DFT results

Calculations on an O atom (bonded to 3 In and 1 Zn; 2.77 Å from the defect) at an O vacancy holding two H (charge 0; as two H on metals; the missing O was bonded to 2 In and 1 Zn; nearest metals Zn at 1.9 Å, In at 2.0 Å, In at 2.1 Å, In at 3.1 Å and In at 3.4 Å) in amorphous In-Zn-O with In:Zn = 1:1 with DFT-r2SCAN (remark: such values missed their lab check; a learned potential made the glass; includes a lasting rearrangement of the glass) yield a nuclear quadrupole coupling constant C_Q of ¹⁷O of -2.18 MHz and an asymmetry η_Q of the quadrupole coupling tensor of 0.49.

With LAK on r2SCAN geometries, we obtain for an O atom (bonded to 1 In and 2 Ga; 3.67 Å from the defect) at interstitial H (charge -1; as a hydroxyl; nearest metals Ga at 2.3 Å, In at 2.5 Å, In at 2.8 Å, In at 3.1 Å and In at 3.4 Å) in amorphous In-Ga-O with In:Ga = 1:1 (remark: such values missed their lab check; a learned potential made the glass; metals trap two of the electrons, and in HSE06 such forms are almost never as stable as charge +1; includes a lasting rearrangement of the glass) a nuclear quadrupole coupling constant C_Q of ¹⁷O of 5.92 MHz.

Calculations on an O atom (bonded to 2 In and 2 Zn; 3.72 Å from the defect) at an O vacancy holding one H (charge -1; as H on metal; the missing O was bonded to 2 Ga and 2 Zn; nearest metals Zn at 2.0 Å, Ga at 2.0 Å, Zn at 2.0 Å, Ga at 2.4 Å and Zn at 3.3 Å) in amorphous InGaZnO4 with DFT-r2SCAN (remark: such values missed their lab check; a learned potential made the glass; metals trap two of the electrons, and in HSE06 such forms are almost never as stable as charge +1) yield a nuclear quadrupole coupling constant C_Q of ¹⁷O of -1.97 MHz and an asymmetry η_Q of the quadrupole coupling tensor of 0.56.

With HSE06 on r2SCAN geometries, we obtain for an O atom (bonded to 1 Ga and 3 Zn; 3.87 Å from the defect) at an O vacancy holding two H (charge +2; as one H on metal and a hydroxyl; the missing O was bonded to 2 Ga and 1 Zn; nearest metals Ga at 1.8 Å, Zn at 1.9 Å, Ga at 2.0 Å, Ga at 3.2 Å and Ga at 3.4 Å) in a-In–Ga–Zn–O with cation ratio In:Ga:Zn = 1:1:4 (remark: such values missed their lab check; a learned potential made the glass) a nuclear quadrupole coupling constant C_Q of ¹⁷O of 1.71 MHz.

With HSE06 on r2SCAN geometries, we obtain for an O atom (bonded to 2 Ga and 1 Zn at 1.85 to 2.05 Å) in a-In–Ga–Zn–O with cation ratio In:Ga:Zn = 2:2:1 (melt-quench model no. 1, without defects) (remark: such values missed their lab check; a learned potential made the glass) a nuclear quadrupole coupling constant C_Q of ¹⁷O of 4.47 MHz.

Calculations on an O atom (neighbours Ga at 1.86 Å (which has 4 O), Ga at 1.90 Å (4 O), In at 2.18 Å (5 O); 2.46 Å from the defect) at an O vacancy (charge 0; the missing O was bonded to 3 In; nearest metals In at 1.6 Å, In at 2.0 Å, In at 2.2 Å, Ga at 3.0 Å and Zn at 3.2 Å) in a-In–Ga–Zn–O with cation ratio In:Ga:Zn = 4:2:3 with LAK on r2SCAN geometries (remark: such values missed their lab check; a learned potential made the glass) yield a nuclear quadrupole coupling constant C_Q of ¹⁷O of 4.15 MHz and an asymmetry η_Q of the quadrupole coupling tensor of 0.42.

Calculations on an O atom (bonded to 3 In and 1 Zn; 2.77 Å from the defect) at an O vacancy holding two H (charge 0; as two H on metals; the missing O was bonded to 2 In and 2 Zn; nearest metals Zn at 1.9 Å, In at 2.2 Å, Zn at 2.5 Å, In at 2.5 Å and Zn at 3.0 Å) in amorphous In-Ga-Zn oxide (In:Ga:Zn = 3:1:1) with LAK on r2SCAN geometries (remark: such values missed their lab check; a learned potential made the glass) yield a nuclear quadrupole coupling constant C_Q of ¹⁷O of 2.02 MHz.

With HSE06 on r2SCAN geometries, we obtain for an O atom (bonded to 2 In and 1 Ga; 2.04 Å from the defect) at interstitial H (charge -1; as a hydroxyl; nearest metals Ga at 2.4 Å, In at 2.8 Å, In at 2.9 Å, In at 3.1 Å and Ga at 3.1 Å) in a-In–Ga–Zn–O with cation ratio In:Ga:Zn = 3:2:1 (remark: such values missed their lab check; a learned potential made the glass; metals trap two of the electrons, and in HSE06 such forms are almost never as stable as charge +1; includes a lasting rearrangement of the glass) a nuclear quadrupole coupling constant C_Q of ¹⁷O of 5.22 MHz.

Calculations on an O atom (bonded to 1 In and 2 Ga; 2.91 Å from the defect) at an O vacancy (charge 0; the missing O was bonded to 1 In, 1 Ga and 2 Zn; nearest metals Ga at 1.7 Å, Zn at 1.8 Å, Zn at 1.9 Å, In at 2.6 Å and Ga at 3.3 Å) in a-In–Ga–Zn–O with cation ratio In:Ga:Zn = 3:1:2 with LAK on r2SCAN geometries (remark: such values missed their lab check; a learned potential made the glass) yield a nuclear quadrupole coupling constant C_Q of ¹⁷O of 4.59 MHz.

Calculations on an O atom (bonded to 2 In, 1 Ga and 1 Zn; 2.96 Å from the defect) at an O vacancy holding one H (charge +1; as H on metal; the missing O was bonded to 1 Ga and 2 Zn; nearest metals Zn at 1.7 Å, Zn at 1.8 Å, Ga at 2.6 Å, Zn at 3.1 Å and Ga at 3.2 Å) in amorphous In-Ga-Zn oxide (In:Ga:Zn = 1:1:2) with HSE06 on r2SCAN geometries (remark: such values missed their lab check; a learned potential made the glass) yield a nuclear quadrupole coupling constant C_Q of ¹⁷O of 4.60 MHz.

With LAK on r2SCAN geometries, we obtain for an O atom (bonded to 1 In, 1 Ga and 1 Zn; 3.81 Å from the defect) at interstitial H (charge -1; as H on metal; nearest metals Ga at 1.6 Å, In at 2.4 Å, Zn at 2.9 Å, Ga at 2.9 Å and Ga at 3.0 Å) in amorphous In-Ga-Zn oxide (In:Ga:Zn = 1:3:6) (remark: such values missed their lab check; a learned potential made the glass; usually not the lowest form at this charge) a nuclear quadrupole coupling constant C_Q of ¹⁷O of 4.26 MHz.

Calculations on an O atom (bonded to 3 In; 2.50 Å from the defect) at an O vacancy (charge 0; the missing O was bonded to 2 In, 1 Ga and 1 Zn; nearest metals Ga at 1.6 Å, In at 1.8 Å, Zn at 2.3 Å, In at 2.7 Å and In at 3.5 Å) in a-In–Ga–Zn–O with cation ratio In:Ga:Zn = 5:1:6 with LAK on r2SCAN geometries (remark: such values missed their lab check; a learned potential made the glass) yield a nuclear quadrupole coupling constant C_Q of ¹⁷O of 4.01 MHz.